IrRu₅W₂ (No. 38); DFT (PBEsol) (remark: without LO-TO splitting); top zone-centre optical mode: 246 cm⁻¹
MgPd₂Y₃ (No. 123); SevenNet-0 (machine-learned potential) (remark: without LO-TO splitting); top zone-centre optical mode: 183 cm⁻¹
Fe2SbO (Imma); CHGNet 0.3.0 (machine-learned potential) (remark: without LO-TO splitting); top zone-centre optical mode: 404 cm⁻¹
PuRu (Pm-3m), +2.4% uniaxial strain along [110]; AM05 (remark: doubtful; without LO-TO splitting); top zone-centre optical mode: 128 cm⁻¹
Cu₃InO₁₂V₄ (No. 204); PET-OMat-S (machine-learned potential) (remark: without LO-TO splitting); top zone-centre optical mode: 676 cm⁻¹
Ag3In2Sn3 (R-3m); MACE-MPA-0 (machine-learned potential) (remark: without LO-TO splitting); top zone-centre optical mode: 149 cm⁻¹
AlCd₃Pd₄ (No. 139); DFT (PBEsol) (remark: without LO-TO splitting); top zone-centre optical mode: 244 cm⁻¹
InLa₂Te (No. 166); DFT (PBEsol) (remark: without LO-TO splitting); top zone-centre optical mode: 151 cm⁻¹